First-principles data

interstitial H in amorphous In-Ga-Sn oxide (In:Ga:Sn = 4:1:1) by HSE06 (remark: a learned potential made the glass; not checked against measurements) => σ_sites of the minimum single-hop proton hopping barrier to another O, q = +1 0.33 eV
single H substituting for one O in amorphous In–Si oxide of composition In:Si = 5:1 by HSE06 (relaxed in HSE06) (remark: a learned potential made the glass; not checked against measurements; in r2SCAN it would probably ionise first at some sites) => standard deviation among sites of the lowest single-hop barrier for hydrogen hopping from a metal to a hydroxyl, charge state +1 0.49 eV, σ(Ea,min) over sites for a single metal-to-metal H hop, q = +1 0.53 eV
a-In-Ga-O (In:Ga = 1:2) containing an Cl_i defect by DD-PBE0 (remark: a learned potential made the glass; not checked against measurements; a lower hop is often missed; one hop doesn't show how mobile it is) => standard deviation across sites of the lowest single-hop activation energy of Cl, charge -1 0.55 eV